Simulation summary

- monoclinic Zr2Cu4Se5S (Cm): r2SCAN meta-GGA CBM effective mass 0.80 m₀
- cubic GaPdTiLi (F-43m): r2SCAN meta-GGA CBM effective mass 2.39 m₀
- tetragonal MgLiCsTe2 (I-4m2): r2SCAN meta-GGA CBM effective mass 0.39 m₀
- monoclinic GaSc4N5 (C2/m): HISS CBM effective mass 0.34 m₀
- tetragonal CsRbTe (P4/nmm): r2SCAN meta-GGA CBM effective mass 0.31 m₀
- rhombohedral Cd2Pb3S2Se3 (R3m): HSE06 hybrid DFT CBM effective mass 0.17 m₀
- GaB3N4 (P-43m): WC CBM effective mass 0.50 m₀
- trigonal GaSiO3 (P-31m): r2SCAN meta-GGA CBM effective mass 0.41 m₀
- rhombohedral CsAsSTe (R3m): GAM CBM effective mass 0.16 m₀
- K2AlInO4 (P2/m): TASK CBM effective mass 0.44 m₀
- cubic RbLiSO4 (lithium rubidium sulfate) (F-43m): r2SCAN meta-GGA CBM effective mass 0.61 m₀
- orthorhombic Ca2SrNa3AsSb2 (Amm2): PBEsol+D3(BJ) CBM effective mass 0.25 m₀
- monoclinic Y2K2SeS3 (Cm): DFT (PBEsol) (remark: doubtful: it relaxed to a cell whose proportions differ from the given one's by over 8%) CBM effective mass 0.64 m₀
- trigonal SnLiCsF6 (P312): r2SCAN meta-GGA CBM effective mass 0.72 m₀
- SnPb4Se4Te (R3m): HSE06 hybrid DFT (remark: doubtful) CBM effective mass 0.13 m₀
- GeSi4C4Sn (I-4): DFT (PBEsol) CBM effective mass 0.27 m₀
- CaZn2Ga2N4 (Cm): DFT (PBEsol) CBM effective mass 0.16 m₀
- trigonal K2SeO3 (P-3m1): r2SCAN+D3(BJ) CBM effective mass 1.28 m₀
- NiC2N2SeS (Cm): optB88-vdW (remark: doubtful) CBM effective mass 1.37 m₀
- CaWSe4 (I41/a): optB88-vdW CBM effective mass 0.79 m₀
- LiAg4Br5 (I4/m): r2SCAN meta-GGA CBM effective mass 0.25 m₀
- tetragonal AgK2OI (P4/mmm): TASK CBM effective mass 0.37 m₀
- monoclinic KHI2 (C2/c): DFT-LDA CBM effective mass 0.33 m₀
- trigonal Al4P3As (P3m1): DFT (PBEsol) CBM effective mass 0.33 m₀